Calculations on PbSe₂ (lead diselenide) (I4/mcm) with r²SCAN+rVV10 yield a density of 7.56 g/cm³, an energy above competing phases of 30 meV/atom, a cohesive energy of 3.25 eV/atom and a states at Fermi level of 0.01 per eV per atom.
With r²SCAN, we obtain for BaCa2O3 (P-3m1) a lattice thermal conductivity in its best direction at 300 K by the Boltzmann equation in r2SCAN of 4.32 W/(m K).